- Cu2 Si2 Y1 (I4/mmm): phonons alone in PBEsol, at 300 K electron mean free path at 300 K 17.8 nm
- Ca2PdPt (Fm-3m): phonons alone in PBEsol, at 300 K electron mean free path at 300 K 30.5 nm
- Ba2 Cl1 Ge2 K1 (Cmmm): phonons alone in PBEsol, at 300 K electron mean free path at 300 K 11.7 nm
- ordered CaMg0.5Cd0.5 (P4/mmm): phonons alone in PBEsol, at 300 K electron mean free path at 300 K 9.4 nm
- Be3 Pd4 (P4/mmm): phonons alone in PBEsol, at 300 K electron mean free path at 300 K 26.5 nm
- Ni1 Pt1 W1 (Imm2): phonons alone in PBEsol, at 300 K electron mean free path at 300 K 6.2 nm
- Al2 Be2 Co3 Cu2 (I4mm): phonons alone in PBEsol, at 300 K electron mean free path at 300 K 24.9 nm
- Au1 Ge1 Lu1 (P63mc): phonons alone in PBEsol, at 300 K electron mean free path at 300 K 18.6 nm